{"compound": "ZrTe3(001) (P21/m)/KO(110) (Cmce) interface", "method": "r2SCAN+rVV10 with HSE06 band edges", "remark": "this method failed a lab check: a barrier's change between two metals on one substrate", "n-type SBH [eV]": 3.20, "p-type SBH [eV]": 1.04}